Computed values

We ran TASK on r²SCAN geometries on germanium (space group Fd-3m) with a substitutional tellurium concentration of 1.4×10²¹ atoms/cm³ (3.12 at.%) (periodically repeated neutral dopants, lattice constants fixed at the undoped r2SCAN values, no SOC, L-point conduction band edge) (remark: not checked against measurements) and found that its Fermi level above the conduction band edge (undoped host with as many electrons in rigid bands) is 0.725 eV and its density of states at the Fermi level (undoped host with as many electrons in rigid bands) is 1.1e+22 per eV per cm³.
We ran DFT (r2SCAN) on β-Ga2O3 (C2/m) with Cl on 1.67% of the O sites (9.5×10²⁰ cm⁻³) (periodic array of neutral dopants, site beside 3 Ga (1 of them tetrahedral), at the undoped r2SCAN lattice, no spin-orbit coupling) (remark: not checked against measurements) and found that its Fermi level above the conduction band edge (undoped host with as many electrons in jellium) is 1.046 eV.
When P42/mnm SnO<sub>2</sub> containing 8.6×10²⁰ H atoms/cm³ in place of 1.56% of the O atoms (neutral dopants in a periodic supercell, undoped r2SCAN lattice parameters, without SOC) is calculated with HSE06 on r²SCAN geometries (remark: not checked against measurements; the Fermi level is uncertain), the Fermi level above the conduction band edge is 0.973 eV.
We ran DFT (r2SCAN) on R3m InGaZnO<sub>4</sub> with 25% of the Zn atoms replaced by Sc (3.1×10²¹ cm⁻³) (ordered uncharged dopants in a crystal with separate gallium and zinc layers, r2SCAN-optimized lattice of the undoped material, spin-orbit effects ignored) (remark: not checked against measurements) and found that its Fermi level above the conduction band edge (undoped host with as many electrons in rigid bands) is 1.979 eV and its density of states at the Fermi level (undoped host with as many electrons in rigid bands) is 3.4e+21 per eV per cm³.
When tin-doped InAs (F-43m) with a dopant concentration of 2.8×10²⁰ atoms/cm³ (1.56% of the indium replaced) (periodically arranged neutral impurities, cell dimensions from r2SCAN+rVV10 for the undoped crystal, no spin-orbit interaction) is calculated with LAK on r²SCAN geometries (remark: not checked against measurements), the Fermi level above the conduction band edge (undoped host with as many electrons in rigid bands) is 1.073 eV and the density of states at the Fermi level (undoped host with as many electrons in rigid bands) is 1.8e+21 per eV per cm³.
We ran HSE06 on r²SCAN geometries on Te-doped 3C-SiC (F-43m, 7.6×10²⁰ cm⁻³, 1.56% of C sites substituted) (neutral dopants in a periodic supercell, undoped r2SCAN lattice parameters, without SOC) (remark: not checked against measurements) and found that its Fermi level above the conduction band edge (undoped host with as many electrons in jellium) is 0.668 eV.
We ran LAK on r²SCAN geometries on silicon (space group Fd-3m) with a substitutional arsenic concentration of 1.5×10²¹ atoms/cm³ (3.12 at.%) (neutral dopants in a periodic supercell, undoped r2SCAN lattice parameters, without SOC) (remark: not checked against measurements) and found that its Fermi level above the conduction band edge (undoped host with as many electrons in rigid bands) is 0.341 eV and its density of states at the Fermi level (undoped host with as many electrons in rigid bands) is 8.1e+21 per eV per cm³.
We ran LAK on r²SCAN geometries on ZnO (P63mc) with Zr on 6.25% of the Zn sites (2.6×10²¹ cm⁻³) (periodic array of neutral dopants, at the undoped r2SCAN lattice, no spin-orbit coupling) (remark: not checked against measurements) and found that its Fermi level above the conduction band edge (undoped host with as many electrons in jellium) is 2.400 eV.
When As-doped 3C-SiC (F-43m, 7.6×10²⁰ cm⁻³, 1.56% of C sites substituted) (neutral dopants in a periodic supercell, undoped r2SCAN lattice parameters, without SOC) is calculated with HSE06 on r²SCAN geometries (remark: not checked against measurements; the Fermi level is uncertain), the Fermi level above the conduction band edge is 0.406 eV.
When diamond-structure Ge (Fd-3m) in which P replaces 0.463% of the atoms (N_P = 2.0×10²⁰ cm⁻³) (periodically repeated neutral dopants, lattice constants fixed at the undoped r2SCAN values, no SOC, L-point conduction band edge) is calculated with LAK on r²SCAN geometries (remark: not checked against measurements), the Fermi level above the conduction band edge (undoped host with as many electrons in rigid bands) is 0.194 eV and the density of states at the Fermi level (undoped host with as many electrons in rigid bands) is 1.6e+21 per eV per cm³.
We ran LAK on r²SCAN geometries on InGaZnO<sub>4</sub> (R3m) with [Zr_Ga] = 7.7×10²⁰ cm⁻³ (6.25% of all Ga sites) (ordered uncharged dopants in a crystal with separate gallium and zinc layers, r2SCAN-optimized lattice of the undoped material, spin-orbit effects ignored) (remark: not checked against measurements) and found that its Fermi level above the conduction band edge is 0.942 eV.
When GaN (P63mc) with O on 2.08% of the N sites (9.2×10²⁰ cm⁻³) (periodic array of neutral dopants, at the undoped r2SCAN lattice, no spin-orbit coupling) is calculated with HSE06 on r²SCAN geometries (remark: not checked against measurements), the Fermi level above the conduction band edge (undoped host with as many electrons in rigid bands) is 1.159 eV and the density of states at the Fermi level (undoped host with as many electrons in rigid bands) is 1.6e+21 per eV per cm³.